| Formula | Symmetry | System | Functional | Remark | Surface energy relative to the bulk and H2 molecules [J/m²] |
|---|---|---|---|---|---|
| hexagonal-diamond Ge(0001) surface | P63/mmc, #194 | 6.7 Å film, hydrogen-capped | PBE | - | 0.275 |
| ordered Ge0.25Si0.75(0 1 0) surface | Pmn21, #31 | 7.8 Å film, hydrogen-capped | PBE | doubtful: it includes the strain energy of another functional's geometry | 0.216 |
| ordered Sn0.25Si0.25Ge0.5(11-20) surface | R3m, #160 | 6.2 Å film, hydrogen-capped | PET-OMat-S (machine-learned potential) | - | 0.164 |
| SiSn | F-43m | (110) surface, 8.6 Å film, hydrogen-capped | LDA | doubtful: the pseudopotential, basis or grid may have caused an error | 0.140 |
| SnSi2Ge3(0 1 0) surface | Imm2, #44 | 18.2 Å film, hydrogen-capped | r²SCAN | - | 0.242 |
| ordered Si0.5Ge0.5(11-20) surface | R-3m, #166 | 7.9 Å film, hydrogen-capped | PBEsol | doubtful: it includes the strain energy of another functional's geometry | 0.260 |
| lonsdaleite-type Sn(10-10) surface | - | 4.0 Å film, hydrogen-capped | PBE | - | 0.291 |
| SnGeSi4(11-20) surface | P3m1, #156 | 6.1 Å film, hydrogen-capped | LDA | doubtful: it includes the strain energy of another functional's geometry | 0.113 |
| 2H-SiC(10-10) surface | P63mc, #186 | 13.4 Å film, hydrogen-capped | PET-MAD-S 1.6 (machine-learned potential) | - | 0.086 |
| diamond cubic Si(0 0 1) surface | Fd-3m, #227 | 10.9 Å film, hydrogen-capped | PBE | doubtful: it includes the strain energy of another functional's geometry | 0.456 |
| ordered Sn0.5Ge0.25Si0.25(11-20) surface | R3m, #160 | 4.3 Å film, hydrogen-capped | PBE | - | 0.328 |
| ordered Sn0.25Si0.75(11-20) surface | P3m1, #156 | 6.0 Å film, hydrogen-capped | SevenNet-0 (machine-learned potential) | - | 0.045 |
| wurtzite SnC(11-20) surface | - | 3.5 Å film, hydrogen-capped | LDA | - | -0.318 |
| ordered Sn0.75Ge0.25(11-20) surface | P3m1, #156 | 9.1 Å film, hydrogen-capped | r²SCAN | - | 0.410 |
| Si3Ge2Sn(11-20) surface | P3m1, #156 | 4.0 Å film, hydrogen-capped | PET-OMat-S (machine-learned potential) | - | 0.104 |
| Ge2Si(1 0 0) surface | C2/m, #12 | 6.0 Å film, hydrogen-capped | PBE | - | 0.247 |
| lonsdaleite (C) | P63/mmc, #194 | (10-10)-oriented surface, 13.1 Å film, hydrogen-capped | r²SCAN | doubtful: it includes the strain energy of another functional's geometry | -0.668 |
| ordered Sn0.5Ge0.5(0 0 1) surface | Pmma, #51 | 6.2 Å film, hydrogen-capped | PBE | doubtful: it includes the strain energy of another functional's geometry | 0.806 |
| Si3GeSn2(1 0 0) surface | I-4m2, #119 | 8.3 Å film, hydrogen-capped | PBE | doubtful: it includes the strain energy of another functional's geometry | 0.244 |
| SnSi2 (tin silicide) | I-4m2, #119 | (1 0 0)-oriented surface, 6.2 Å film, hydrogen-capped | SCAN | doubtful: it includes the strain energy of another functional's geometry | 0.200 |
| ordered Ge0.75Si0.25(1 1 0) surface | C2/m, #12 | 7.6 Å film, hydrogen-capped | PBEsol | - | 0.360 |
| Sn2SiGe3(0 1 0) surface | Cm, #8 | 6.4 Å film, hydrogen-capped | PET-OMat-S (machine-learned potential) | - | 0.256 |
| SnGe4Si(0 1 0) surface | Imm2, #44 | 4.1 Å film, hydrogen-capped | AM05 | doubtful: it includes the strain energy of another functional's geometry | 0.321 |
| GeSi2(0 0 1) surface | C2/m, #12 | 10.1 Å film, hydrogen-capped | SevenNet-0 (machine-learned potential) | - | 0.159 |
| ordered Sn0.25Ge0.75(0 0 1) surface | C2/m, #12 | 7.2 Å film, hydrogen-capped | r²SCAN | doubtful: it includes the strain energy of another functional's geometry | 0.684 |